First-principles data

r2SCAN + SOC run on cesium bismuth bromide (CsBi2Br7) (P-1), hole transport (remark: The holes are so heavy that they may hop rather than move in bands, which the calculation assumes) finished: largest ratio of power factor to scattering time at 300 K = 4.8 ×10¹⁰ W/(m K² s), largest ratio of power factor to scattering time at 600 K = 5.3 ×10¹⁰ W/(m K² s), largest ratio of power factor to scattering time at 900 K = 5.2 ×10¹⁰ W/(m K² s)
r2SCAN + SOC run on strontium tantalum fluoride (SrTaF7) (P21/m), hole transport (remark: The holes are so heavy that they may hop rather than move in bands, which the calculation assumes) finished: largest ratio of power factor to scattering time at 300 K = 8.5 ×10¹⁰ W/(m K² s), largest ratio of power factor to scattering time at 600 K = 14 ×10¹⁰ W/(m K² s), largest ratio of power factor to scattering time at 900 K = 15 ×10¹⁰ W/(m K² s)
HSE06 + SOC run on Ba3Ti3O6(BO3)2 (P-62m), hole transport (remark: The holes are so heavy that they may hop rather than move in bands, which the calculation assumes) finished: largest ratio of power factor to scattering time at 300 K = 15 ×10¹⁰ W/(m K² s), largest ratio of power factor to scattering time at 600 K = 26 ×10¹⁰ W/(m K² s), largest ratio of power factor to scattering time at 900 K = 32 ×10¹⁰ W/(m K² s)
r2SCAN + SOC run on strontium scandium sulfide (SrSc2S4) (Pnma), electron carriers finished: largest ratio of power factor to scattering time at 300 K = 4.3 ×10¹⁰ W/(m K² s), largest ratio of power factor to scattering time at 600 K = 12 ×10¹⁰ W/(m K² s), largest ratio of power factor to scattering time at 900 K = 22 ×10¹⁰ W/(m K² s)
r2SCAN + SOC run on Cu3TaSe2S2 (Cmm2), electron carriers finished: largest ratio of power factor to scattering time at 300 K = 16 ×10¹⁰ W/(m K² s), largest ratio of power factor to scattering time at 600 K = 30 ×10¹⁰ W/(m K² s), largest ratio of power factor to scattering time at 900 K = 36 ×10¹⁰ W/(m K² s)
HSE06 + SOC run on scandium tungsten oxide (Sc6WO12) (R-3), electron carriers (remark: The electrons are so heavy that they may hop rather than move in bands, which the calculation assumes) finished: largest ratio of power factor to scattering time at 300 K = 4.8 ×10¹⁰ W/(m K² s), largest ratio of power factor to scattering time at 600 K = 3.5 ×10¹⁰ W/(m K² s), largest ratio of power factor to scattering time at 900 K = 3.2 ×10¹⁰ W/(m K² s)
r2SCAN + SOC run on Ba2Ca2P2O (I4/mmm), electron carriers (remark: The undoped crystal's own electrons and holes change the coefficient by 10 μV/K or more up to 10¹⁸ per cm³ at 900 K, and the second set's often at heavier doping and lower temperature too. Those values hang on the gap, and on giving electrons and holes the same relaxation time. r2SCAN usually makes a gap too narrow. HSE06 gives these bands a gap of 1.09 eV) finished: largest ratio of power factor to scattering time at 300 K = 3.0 ×10¹⁰ W/(m K² s), largest ratio of power factor to scattering time at 600 K = 8.0 ×10¹⁰ W/(m K² s), largest ratio of power factor to scattering time at 900 K = 14 ×10¹⁰ W/(m K² s)
r2SCAN + SOC run on silver gallium telluride (AgGaTe2) (P-4m2), electron carriers (remark: The undoped crystal's own electrons and holes change the coefficient by 10 μV/K or more up to 10¹⁸ per cm³ at 300 K, up to 10¹⁹ at 600 K and up to 10¹⁹ at 900 K, and the second set's often at heavier doping and lower temperature too. Those values hang on the gap, and on giving electrons and holes the same relaxation time. r2SCAN usually makes a gap too narrow. HSE06 gives these bands a gap of 0.31 eV) finished: largest ratio of power factor to scattering time at 300 K = 4.1 ×10¹⁰ W/(m K² s), largest ratio of power factor to scattering time at 600 K = 14 ×10¹⁰ W/(m K² s), largest ratio of power factor to scattering time at 900 K = 32 ×10¹⁰ W/(m K² s)